First-principles data

C30H39N3O7 [P1] was studied in r2SCAN+rVV10, where its mean Bader atomic volume of carbon equals 8.9 Å^3, its mean Bader atomic volume of hydrogen equals 6.4 Å^3, its mean Bader atomic volume of oxygen equals 16.1 Å^3 and its mean Bader atomic volume of nitrogen equals 11.8 Å^3. Within r2SCAN meta-GGA, Hf3Ir2Sn3 [P-62m] is found to have a CIELAB lightness L* of 78, an a* coordinate in CIELAB color space of -1, a b* of 1 and a C* value in CIELAB color space of 1. Within r2SCAN+rVV10, the 119Sn Mössbauer effect in La3SnO [C2/m] is found to have a Sn isomer shift relative to CaSnO3 or SnO2 of 1.87 mm/s, a QS(Sn) of 0.67 mm/s, a zz component of the Sn electric-field-gradient tensor in its principal axis system of -8.03 ×10²¹ V/m² and an EFG asymmetry (Sn) of 0.18. Within r2SCAN+rVV10, Ba3Ca2Bi4 [C2/m] is found to have a maximum ρλ over the transport axes of 522 ×10⁻¹⁶ Ω m². Within r2SCAN meta-GGA, Ti6GaN [R-3] is found to have a bulk modulus B of 137 GPa. C13H20BrNO4 [P-1] was studied in r2SCAN+rVV10, where its CBM effective mass equals 7.40 m_e. Within r2SCAN+rVV10, Tl3Y3PaS8 [R-3m] is found to have a calculated E_g^dir of 0.62 eV and a calculated band gap including spin-orbit coupling of 0.39 eV. Co2V2O5(SeO3)2 [P2_1/m] was studied in r2SCAN+U shifted to the HSE06 gap, where its refractive index (589 nm, 25° from c) equals 2.07, its index of refraction along b at a wavelength of 589 nm equals 2.24 and its refractive index for 589 nm light polarised at an angle of 36° to the a-axis equals 2.29. Ba2MoO5 [Pna2_1] was studied in r2SCAN meta-GGA, where its c-axis electron effective mass equals 2.5 m_e, its electron effective mass along [010] equals 7.5 m_e and its electron m* (∥ a) equals 7.5 m_e. Within r2SCAN meta-GGA, CaPdScO4 [C2/c] is found to have a calculated logarithmic volume derivative of the minimum direct bandgap of 0.25 eV, a normalized volume derivative of the magnetic moment, (V/M)(dM/dV) of 0.64 and an inverse volume compressibility of 112 GPa. Within r2SCAN+U, La2ZnMnO6 [R-3] is found to have a zz component of the La electric-field-gradient tensor in its principal axis system of 8.47 ×10²¹ V/m², an EFG asymmetry (La) of 0.00, a magnitude of the La quadrupole coupling constant of 42.2 MHz, a highest nuclear quadrupole resonance frequency of lanthanum of 9.04 MHz, a zz component of the Zn electric-field-gradient tensor in its principal axis system of 0.89 ×10²¹ V/m² and an EFG asymmetry (Zn) of 0.00. Li2H2Te [Immm] was studied in r2SCAN shifted to the HSE06 gap, where its direct-transition absorption onset at α = 1 × 10⁴ cm⁻¹ equals 4.23 eV, its calculated absorption onset relative to the band gap equals 0.47 eV, its direct-transition absorption onset at α = 10 × 10⁴ cm⁻¹ equals 4.35 eV, its absorption coefficient at 589 nm from direct transitions equals 0.00 per μm and its ideal solar cell efficiency for a 0.5 μm thick absorber with direct absorption only equals 0.0 %. Tl2Tm2PaS6 [C2/m] was studied in r2SCAN+rVV10, where its Tm–S nearest-neighbor distance equals 2.70 angstrom, its Pa–S nearest-neighbor distance equals 2.73 angstrom and its Tl–S nearest-neighbor distance equals 3.21 angstrom. V3CrAl [C2/m] was studied in r2SCAN meta-GGA, where its atomic volume equals 13.7 Å^3/atom. Rb2PbUS4 [P2/m] was studied in r2SCAN+rVV10, where its maximum integrated spin magnetization within an atomic sphere equals 1.92 μB. Within r2SCAN+rVV10, C12H22CoO6 [P-1] is found to have a mean Co spin magnetic moment including the spin polarization it induces of 3 μB.